DFT results

Calculations on LiCaGa (space group P6̄m2) (-2.4% (0001) biaxial strain) with r2SCAN yield a perpendicular strain ε⊥ along the (0001) normal of 1.805 %.